Task: estimate the rev-vdW-DF2 result for the band of the torsion of OH bonded to Zr (one mode per cell) at the reacting site after the step Zr-O-H* + HfCl4 → Zr-O-HfCl3* + HCl (earlier: ZrCl4 binds at O-H and loses Cl as HCl, then H2O replaces the grafted group's Cl with OH, releasing HCl (three times)) on α-cristobalite SiO₂(101) with a single-silanol density of 4.9 nm⁻² (in-plane cell area of 1.6 nm²) (remark: such values missed their lab check in r2SCAN+rVV10; the product may have lower forms; less sure, as it couples to atoms that were held).
Answer: ν̃_harm 362 1/cm

Task: estimate the r2SCAN+rVV10 result for the band of the O-H stretch of hydrogen-bonded OH bonded to two Al (mixed with the O-H stretch of weakly hydrogen-bonded OH bonded to two Al; one mode per cell) at the reacting site after the step O-H* + SiH2Cl2 → O-SiH2Cl* + HCl on α-Al₂O₃(0001) (hydroxylated, bridging OH: 15.3 nm⁻²) (in-plane cell area of 1.4 nm²) (remark: such values missed their lab check in r2SCAN+rVV10; the product may have lower forms).
Answer: ν̃_harm 3791 1/cm and ν̃_harm with H replaced by ²H 2760 1/cm

Q: What does DFT-PBEsol give for the band of the bend of OH bonded to Si (mixed with the Si-O stretch of OH bonded to Si; one mode per cell) at the reacting site after the step H2O(g) → OH* + H* (at the two atoms of one dimer (bare Si and bare Si)) on bare Si(001) slab with the (2×1) reconstruction (in-plane cell area of 2.4 nm²) (remark: the product may have lower forms)?
A: The ν̃_harm is 777 1/cm.

Task: estimate the rev-vdW-DF2 result for the band of the twist of NH2 bonded to Hf and Si (mixed with the rock of NH2 bonded to Hf and Si; the lower in wavenumber of 2 such; one mode per cell) at the reacting site before the step N-HfCl(NH2)2* + NH3 → N-Hf(NH2)3* + HCl (earlier: HfCl4 binds at N-H and loses Cl as HCl, then NH3 replaces the grafted group's Cl with NH2, releasing HCl (twice)) on (0001) face of beta-Si₃N₄ carrying 6.0 NH₂ sites and 6.0 NH sites per nm² (in-plane cell area of 1.5 nm²) (remark: such values missed their lab check in r2SCAN+rVV10).
Answer: ν̃_harm 924 1/cm

Task: estimate the DFT-PBEsol result for the band of the C-C stretch of CH bonded to two C and Mo (mixed with the bend of CH bonded to two C and Mo; the highest in wavenumber of 3 such; one mode per cell) at the reacting site after the step C5H5* → C5H4* + H* (earlier: Cp is adsorbed alone) on bare Mo(110) (1.1 nm² cell) (remark: such values missed their lab check in r2SCAN+rVV10; the product may have lower forms).
Answer: ν̃_harm 1322 1/cm

Task: estimate the PBEsol at r2SCAN's lattice result for the Zr-O pair (Zr_Hf–Oᵢ) in HfO₂ (space group #29) (charge 0, at a 3-fold site of O, C1 symmetry, local vibrational mode: the only one, mainly a stretch of O-O) (remark: its lab check passed, but had no case like this).
Answer: ν_harm 921 1/cm

Task: estimate the rev-vdW-DF2 result for the band of the O-H stretch of hydrogen-bonded OH bonded to Ga and In (one mode per cell) at the reacting site before the step O-H* + HfCl4 → O-HfCl3* + HCl on a-InGaZnO₄ (6.9 OH/nm²) (in-plane cell area of 1.2 nm²) (remark: such values missed their lab check in r2SCAN+rVV10; one small patch, and a learned potential made the glass).
Answer: ν̃_harm 3225 1/cm

Q: What does r2SCAN+rVV10 give for the band of the antisymmetric Ga-N stretch of N bonded to three Ga and Hf (the 3rd highest in wavenumber of 3 such; one mode per cell) at the reacting site after the step HfCl4 → HfCl3* + Cl* on bare (101̄0) surface of GaN (in-plane cell area of 1.0 nm²) (remark: the product may have lower forms; less sure, as it couples to atoms that were held)?
A: The ν̃_harm is 556 1/cm.